DFT results

We ran transition-state theory on ωB97M-V//r²SCAN+rVV10 on the ligand transfer O* + SOCl2 → O-SOCl* + Cl*, which hands Cl to a top Mo atom (originally bonded to 6 O) on clean (010) facet of α-MoO3 (1.29 nm² surface cell) (remark: not checked against measurements; a lower path may exist; the slab may be too thin) and found that its log10 r (r in s⁻¹ per free site) from the gas phase at 1 Torr, 150 °C is -23.2, its log10 r (r in s⁻¹ per free site) from the gas phase at 1 Torr, 250 °C is -18.7, its log10 r (r in s⁻¹ per free site) from the gas phase at 1 Torr, 350 °C is -15.6, its common logarithm of the elementary-step rate constant in s⁻¹ at 150 °C, referenced to the adsorbed state is -14.7, its common logarithm of the elementary-step rate constant in s⁻¹ at 250 °C, referenced to the adsorbed state is -9.7 and its common logarithm of the elementary-step rate constant in s⁻¹ at 350 °C, referenced to the adsorbed state is -6.3. When TiO2 in the rutile structure with Ti partially replaced by Ga and Sb (4 and 4, respectively, in 8 formula units) (lowest arrangement found, stress-free, space group P-421m, the ideal rutile cell's axes a ≤ b, single domain at 0 K and fixed strain) is calculated with LDA (remark: the same calculation in r2SCAN+rVV10 missed its lab check; undoped rutile TiO2 comes out much too soft), the ⟨εs⟩ is 12.6, the static dielectric constant along a is 13.6, the b-axis static dielectric constant is 13.6 and the zero-frequency relative permittivity for E ∥ c is 10.6.